## ScInBi2O6 (R3, no. 146)
LDA results
hole effective mass m_h* harmonically averaged over directions: 2.918 m0

## SnWO5 (I4mm), at 6 GPa
LDA results
computed minimum direct band gap: 2.451 eV